Simulation summary

| formula | symmetry | method | Fermi-level density of states [per eV per atom] |
|---|---|---|---|
| La₃CoO₇ | #63 | r2SCAN+U | 0.20 |